| Crystal | System | Method | Remark | Result |
|---|---|---|---|---|
| bare Si(100), with buckled dimers (p(2×2)) | Si atom (in ClSi; bonded to Cl, and to 3 Si of the surface) of reacted SiCl2 (split into ClSi (on Si) and Cl (on Si)), coverage 0.85 per nm² | PBEsol ΔSCF on r2SCAN+rVV10 geometries | its lab check passed, but had no case like this; other products may be lower | Si 2p3/2 XPS binding energy referred to the vacuum level of the surface before adsorption and calibrated to a single measured peak 105.53 eV; Si 2p3/2 chemical shift referenced to the substrate's own Si 2p3/2 line 1.19 eV |
| α-cristobalite SiO2(101) with 4.9 Si-H per nm² | - | PBEsol ΔSCF on r2SCAN+rVV10 geometries | its lab check passed, but had no case like this | Si 2p3/2 binding energy (interior line, about 3 Å deep, referenced to the vacuum level, calibrated to one measured line) 108.14 eV; O 1s binding energy (interior line, about 3 Å deep, referenced to the vacuum level, calibrated to one measured line) 537.71 eV |
| amorphous Si3N4 with NH2 and NH surface densities of 4.3 and 4.3 nm⁻², respectively | surface Si atom (bonded to 5 N; 3.0 Å below the adsorbate-free surface's top heavy atom) beside reacted benzaldehyde (inserted into a surface Si-N bond), coverage 0.86 × 10¹⁴ cm⁻² | r2SCAN ΔSCF on r2SCAN+rVV10 geometries | its lab check passed, but had no case like this; one small patch, and a learned potential made the glass; the surface is metastable, as it has a lower form; other products may be lower | Si 2p3/2 XPS binding energy referred to the vacuum level of the surface before adsorption and calibrated to a single measured peak 105.62 eV; Si 2p3/2 chemical shift referenced to the substrate's own Si 2p3/2 line 0.39 eV; Si 2p3/2 XPS shift due to initial-state effects, measured from the substrate's own peak 0.48 eV; Si 2p3/2 final-state shift vs. the substrate line -0.09 eV |
| clean (001)-oriented C54 TiSi2 surface | surface Si atom (bonded to 2 Si and 4 Ti, and to B of the adsorbate; 0.1 Å above the adsorbate-free surface's top heavy atom) beside reacted B2H6 (rearranged), coverage 0.64 × 10¹⁴ cm⁻² | PBEsol ΔSCF on r2SCAN+rVV10 geometries | its lab check passed, but had no case like this; the thin slab distorts; the surface is metastable, as it has a lower form; other products may be lower | Si 2p3/2 core-electron binding energy (CEBE) from EF on a scale anchored to one measured line 99.19 eV; Si 2p3/2 chemical shift referenced to the substrate's own Si 2p3/2 line 0.03 eV |
| (0001) face of ruthenium with 25% of its hcp hollows filled by oxygen in a 2×2 superstructure | Si atom (bonded to 2 N and 2 C) of intact adsorbed SiMe2(NMe2)2, coverage 0.99 × 10¹⁴ cm⁻² | PBEsol ΔSCF on r2SCAN+rVV10 geometries | its lab check passed, but had no case like this; the hole is probably overscreened in this small cell | Si 2p3/2 core-electron binding energy (CEBE) from EF on a scale anchored to one measured line 100.98 eV |
| CoSi2(111) without adsorbates, its outer trilayer consisting of one Co plane between two Si planes | surface Si atom (bonded to Co and Si, and to 2 O of the adsorbate; 0.4 Å above the adsorbate-free surface's top heavy atom) beside reacted O3 (split into 2 × O (on Si) and O (on Co and Si)), coverage 0.91 × 10¹⁴ cm⁻² | RPBE ΔSCF on r2SCAN+rVV10 geometries | its lab check passed, but had no case like this; other products may be lower | Si 2p3/2 core-electron binding energy (CEBE) from EF on a scale anchored to one measured line 100.44 eV; Si 2p3/2 chemical shift referenced to the substrate's own Si 2p3/2 line 0.94 eV |
| Si0.5Ge0.5(100)-(2×1):H with one H per dimer atom | surface Si atom (bonded to H, Si and Ge, and to C of the adsorbate; 0.1 Å below the adsorbate-free surface's top heavy atom) beside intact adsorbed 1,3-dimethylimidazol-2-ylidene, coverage 0.82 × 10¹⁴ cm⁻² | r2SCAN ΔSCF on r2SCAN+rVV10 geometries | one random arrangement of the alloy; at best metastable, as a reacted form is lower; a bond of the surface opens | Si 2p3/2 XPS binding energy referred to the vacuum level of the surface before adsorption and calibrated to a single measured peak 104.94 eV; Si 2p3/2 chemical shift referenced to the substrate's own Si 2p3/2 line 0.98 eV; Si 2p3/2 XPS shift due to initial-state effects, measured from the substrate's own peak 0.59 eV; Si 2p3/2 final-state shift vs. the substrate line 0.39 eV |
| clean (010) face of orthorhombic NiSi (Pnma, shortest axis b) | surface Si atom (bonded to 4 Ni and Si, and to Sn of the adsorbate; 0.1 Å above the adsorbate-free surface's top heavy atom) beside reacted SnCl4 (split into Cl2Sn (on Ni and Si) and 2 × Cl (on Si)), coverage 0.89 × 10¹⁴ cm⁻² | PBEsol ΔSCF on r2SCAN+rVV10 geometries | its lab check passed, but had no case like this; the thin slab distorts; the surface is metastable, as it has a lower form; other products may be lower | Si 2p3/2 core-electron binding energy (CEBE) from EF on a scale anchored to one measured line 99.16 eV; Si 2p3/2 chemical shift referenced to the substrate's own Si 2p3/2 line -0.60 eV |
| hydroxylated anatase TiO2(001) surface (4.7 terminal OH/nm²) | Si atom (in C6H19N2Si, which has no bond to the surface; bonded to 2 N and 2 C) of reacted SiMe2(NMe2)2 (turned into C6H19N2Si (with H from the slab, with no bond to the surface)), coverage 0.78 × 10¹⁴ cm⁻² | r2SCAN ΔSCF on r2SCAN+rVV10 geometries | its lab check passed, but had no case like this; the real surface's full reconstruction is left out; other products may be lower | Si 2p3/2 XPS binding energy referred to the vacuum level of the surface before adsorption and calibrated to a single measured peak 107.41 eV |
| bare (001) surface of monoclinic HfO2 | Si atom (in SiH3; bonded to 3 H, and to O of the surface) of reacted SiH4 (split into SiH3 (on Hf and O) and H (on Hf)), coverage 0.95 × 10¹⁴ cm⁻² | r2SCAN ΔSCF on r2SCAN+rVV10 geometries | its lab check passed, but had no case like this; the surface is metastable, as it has a lower form; other products may be lower | Si 2p3/2 XPS binding energy referred to the vacuum level of the surface before adsorption and calibrated to a single measured peak 107.55 eV |
| Ir(111) surface with a 1/4 ML (2×2) oxygen overlayer in fcc hollow sites | Si atom (bonded to 3 Cl and Si; one of 2 alike) of intact adsorbed Si2Cl6, coverage 0.98 × 10¹⁴ cm⁻² | PBEsol ΔSCF on r2SCAN+rVV10 geometries | its lab check passed, but had no case like this; at best metastable, as a reacted form is lower | Si 2p3/2 core-electron binding energy (CEBE) from EF on a scale anchored to one measured line 102.35 eV |
| bare Co(0001) | Si atom (bonded to N and 3 C) of intact adsorbed SiMe3(NMe2), coverage 1.19 per nm² | r2SCAN ΔSCF on r2SCAN+rVV10 geometries | its lab check passed, but had no case like this; the hole is probably overscreened in this small cell | Si 2p3/2 core-electron binding energy (CEBE) from EF on a scale anchored to one measured line 101.04 eV |
| Cu(111) (clean surface) | Si atom (bonded to 2 H, and to 3 Cu of the surface) of intact adsorbed Si3H8, coverage 1.14 × 10¹⁴ cm⁻² | r2SCAN ΔSCF on r2SCAN+rVV10 geometries | its lab check passed, but had no case like this; partly dissociated, with a bond stretched by over 18% | Si 2p3/2 core-electron binding energy (CEBE) from EF on a scale anchored to one measured line 99.68 eV |
| amorphous InGaZnO4 with 6.9 OH per nm² | Si atom (in Cl5Si2; bonded to 3 Cl and Si) of reacted Si2Cl6 (split into Cl5Si2 (on O) and Cl (on Ga)), coverage 0.86 per nm² | r2SCAN ΔSCF on r2SCAN+rVV10 geometries | its lab check passed, but had no case like this; one small patch, and a learned potential made the glass; the surface is metastable, as it has a lower form; other products may be lower | Si 2p3/2 XPS binding energy referred to the vacuum level of the surface before adsorption and calibrated to a single measured peak 107.83 eV |
| bare α-Al2O3(0001) | Si atom (in C2H7OSi; bonded to O and 2 C, and to O of the surface) of reacted SiMe3(OH) (split into C2H7OSi (on Al and O) and CH3 (on Al)), coverage 0.73 per nm² | r2SCAN ΔSCF on r2SCAN+rVV10 geometries | its lab check passed, but had no case like this; other products may be lower | Si 2p3/2 XPS binding energy referred to the vacuum level of the surface before adsorption and calibrated to a single measured peak 107.37 eV |
| gaseous tetrakis(isocyanato)silane (Si(NCO)4) | Si atom (bonded to 4 N), molecule in vacuo | RPBE ΔSCF on r2SCAN+rVV10 geometries | - | Si 2p3/2 core-electron binding energy (CEBE) relative to vacuum after calibration to a single measured line 109.49 eV; Si 2p3/2 BE shift from Si with 4 bonded H neighbors in SiH4 vapor 2.39 eV |
| bare RuAl(110) | Si atom (in C2H6Si; bonded to 2 C, and to 2 Ru of the surface) of reacted SiHMe3 (split into C2H6Si (on Ru), H (on Ru) and CH3 (on Ru)), coverage 1.00 per nm² | r2SCAN ΔSCF on r2SCAN+rVV10 geometries | its lab check passed, but had no case like this; other products may be lower | Si 2p3/2 core-electron binding energy (CEBE) from EF on a scale anchored to one measured line 99.35 eV |
| bare 4H-SiC(11-20) | surface Si atom (bonded to 3 C; 0.3 Å below the surface's top heavy atom; one of 8 alike) | HSE06 ΔSCF on r2SCAN+rVV10 geometries | - | Si 2p3/2 core-electron binding energy (CEBE) relative to vacuum after calibration to a single measured line 105.43 eV; Si 2p3/2 chemical shift referenced to the substrate's own Si 2p3/2 line -0.14 eV |